Computed values

gaseous Ge(OH)(OiPr), name: hydroxo(isopropoxo)germanium
functional: binary-encounter-Bethe (BEB) theory on G0W0 levels//ωB97X-D3(BJ)
remark: not checked against measurements
total electron-impact ionization cross section at 70 eV: 15.6 Å²
total electron-impact ionization cross section at 100 eV: 15.4 Å²
total electron-impact ionization cross section at 200 eV: 12.3 Å²
total electron-impact ionization cross section at 500 eV: 7.31 Å²
total electron-impact ionization cross section at 1000 eV: 4.45 Å²